otherwise clean Si(001)-2×1, with its top layer of Ge, reaction SiH2Cl* → SiH2* + Cl* (decomposition of an adsorbed fragment; the group's Cl moves to a surface Ge atom that is three or more bonds from its site, and its Si atom bonds to a surface Ge atom that is two bonds from its site) at the two atoms of one dimer (Ge-SiH2Cl and Ge-Cl), 2.36 nm² cell | HSE06-D3(BJ)//r2SCAN+rVV10 (remark: r2SCAN+rVV10 missed its lab check on barriers; the reference surface relaxed to a lower form) | activation energy Ea: 0.77 eV | activation energy for the back reaction: 0.34 eV
β-Si₃N₄(0001) (NH₂: 6.0/nm², NH: 6.0/nm²), reaction N-Ti(NH2)(NMe2)2* + NH3 → N-Ti(NH2)2(NMe2)* + HNMe2 (co-reactant's ligand exchange; following N-H* + Ti(NMe2)4 → N-Ti(NMe2)3* + HNMe2 and then N-Ti(NMe2)3* + NH3 → N-Ti(NH2)(NMe2)2* + HNMe2; the grafted Ti is bonded to one NH of the surface), 1.50 nm² supercell | HSE06-D3(BJ)//r2SCAN+rVV10 with a CCSD(T) cluster correction (remark: r2SCAN+rVV10 missed its lab check on barriers) | forward barrier from the adsorbed state: 1.07 eV | ΔETS (vs. separated reactants): 0.75 eV | transition-state energy relative to the adsorbed products: 0.48 eV | effective barrier with desorption included (largest climb from any state to a later one along the reaction path): 1.07 eV
otherwise clean InAs(110), reaction AsH2C(CH3)3(g) + Cl* → AsHC(CH3)3* + HCl(g) (exchange with a surface group; the molecule's H atom bonds to the surface group's Cl atom, and the rest of the molecule stays on the surface) at a surface In atom, a neighbouring As bears H, 1.57 nm² cell | RPBE//r2SCAN+rVV10 (remark: not checked against measurements; a lower path may exist; no saddle was found; the barrier may be largely the molecule's release from another site) | Ea (relative to the adsorbed state): 1.18 eV
Ge(110), with one H on each top Ge atom, etch step (*Ge)(*GeH)2GeH + NH3(g) → (*GeH)2GeH(NH2) + *GeH (NH3 breaking the Ge-Ge back bond), 1.36 nm² cell | r2SCAN+rVV10 (remark: this method missed its lab check on barriers) | forward barrier from the adsorbed state: 1.37 eV | ΔETS vs. isolated reactants: 1.20 eV | energy barrier for the reverse reaction: 0.34 eV | largest energy rise from any state to a later one on the reaction profile (overall barrier): 1.37 eV